Within DFT-r2SCAN, B20 cobalt monosilicide(210) surface (No. 198) (no spin) is found to have a surface energy of 2.25 J/m². Within r2SCAN+rVV10, LiIr4Bi12(301) surface (No. 204) (remark: perhaps lowered by a distortion) is found to have a surface energy of 0.96 J/m². The (100) surface of Ga2Ti2O7 (C2/c) was studied in DFT-r2SCAN, where its surface energy equals 0.84 J/m². Within DFT-r2SCAN, the (01-15) surface of MnHfO3 (R3c) (remark: may be polar) is found to have a surface energy of 1.57 J/m². AlCrO3(10-11) surface (No. 194) was studied in DFT-r2SCAN, where its surface energy equals 2.17 J/m². The (100) surface of CsCl-type MgRh (Pm-3m) was studied in r2SCAN+rVV10, where its surface energy equals 2.14 J/m². Within r2SCAN+U+rVV10, the (010) surface of LiCrF6 (R-3) is found to have a surface energy of 0.24 J/m². Mg16Sn8Ge8AsN31(101) surface (No. 1) was studied in DFT-r2SCAN (remark: may be polar), where its surface energy equals 1.66 J/m². Within DFT-r2SCAN, the (001) surface of Mg5Rh4Hg2 (I4/mmm) is found to have a surface energy of 0.48 J/m². MgZn3As3(501) surface (No. 44) was studied in DFT-r2SCAN, where its surface energy equals 0.51 J/m². The (11-20) surface of rhombohedral GeSe (R3m) was studied in r2SCAN+rVV10, where its surface energy equals 0.45 J/m². Within r2SCAN+rVV10, the (111) surface of BaZnS2 (C2/c) is found to have a surface energy of 0.54 J/m². Within DFT-r2SCAN, MgHf2TiN4(001) surface (No. 123) is found to have a surface energy of 1.57 J/m². Within DFT-r2SCAN, B20 manganese monogermanide(100) surface is found to have a surface energy of 1.01 J/m². Mg3Se2S(100) surface (No. 119) was studied in r2SCAN+rVV10, where its surface energy equals 0.67 J/m². Within r2SCAN+rVV10, Sc5ZrN4(001) surface (No. 22) is found to have a surface energy of 2.21 J/m².